{"formula": "4H-SiC", "sg": "P63mc", "case": "Ti on Si's site next to a vacancy of Si, 4H polytype, charge -3, spin 1/2, on the hexagonal site of Si and the quasi-cubic site of Si, about C1 symmetry, nucleus: C with 4 Si at 1.88 to 1.91 Å, 2.92 Å from the atom with the most spin", "xc": "PBEsol on HSE06 geometries", "isotropic ¹³C hyperfine coupling a [MHz]": 14.6, "axial ¹³C hyperfine coupling b (A∥ = a + 2b) [MHz]": 3.43, "net spin on the atom (in its Voronoi cell) [electrons]": 0.033}